{"formula": "ScGe2SbTe5", "sg": "Cm", "xc": "MS2", "remark": "doubtful: it includes the strain energy of another functional's geometry", "energy of formation [eV per atom]": -0.38}
{"formula": "Mg3Cd2HgS6", "sg": "P3m1", "xc": "DFT (r2SCAN)", "lowest optical phonon at the zone centre (negative if imaginary) [cm⁻¹]": 24.21, "mean lattice thermal conductivity at 300 K [W/(m K)]": 5.040, "lattice thermal conductivity across the c axis at 300 K [W/(m K)]": 6.894, "mean lattice thermal conductivity at 300 K with a single isotope of each element [W/(m K)]": 5.222}
{"formula": "InCuBaSi2", "sg": "I-4m2", "xc": "DFT (r2SCAN)", "density [g/cm³]": 5.690, "mean distance to the nearest neighbour [Å]": 2.727, "lattice constant a [Å]": 4.558, "lattice constant c [Å]": 10.45, "mean distance from the In site to its 4 nearest neighbours [Å]": 2.675}
{"formula": "AlBiTe3", "sg": "P2_1/m", "xc": "PET-OMAD-S+D3(BJ) (machine-learned potential)", "remark": "without LO-TO splitting", "top optical phonon [cm⁻¹]": 385}
{"formula": "KInCl3", "sg": "R3", "xc": "DFT (PBEsol)", "mean electron mass [electron masses]": 0.54}
{"formula": "CuSnS3", "sg": "R-3", "case": "-0.75% uniaxial strain along [0001]", "xc": "HSE06+D3(BJ)", "density of states within about 0.2 eV of the Fermi level [states/eV per atom]": 0.487}
{"formula": "Cu2RhSc", "sg": "I4/mmm", "xc": "DFT-LDA", "computed band gap [eV]": 0.00}
{"formula": "TaTi2SiC4", "sg": "P3m1", "case": "-0.8% uniaxial strain along [0001]", "xc": "DFT (PBEsol)", "remark": "without LO-TO splitting", "top optical phonon [cm⁻¹]": 755}